DFT results

ordered In0.25Ga0.75Se0.75S0.25, isolated sheet
functional: r2SCAN+D3(BJ)
remark: doubtful
CBM depth below vacuum: 3.82 eV